Simulation summary

compound	case	theory	remark	transition level above valence band of amorphous InGaZnO4 (+7/+6) [eV]	transition level above valence band of amorphous InGaZnO4 (+4/+3) [eV]
N_O defect near the interface between amorphous SiO₂ and the amorphous InGaZnO₄ beneath it	3.0 Å from interface 1 on the amorphous InGaZnO₄ side	TASK	one site in one model; a metastable level in HSE06; the glass itself may hold the carrier; includes a wider rearrangement of the stack; an unsure charge correction; its depth differs with its charge; the same calculation in HSE06 missed its lab check	0.59	1.90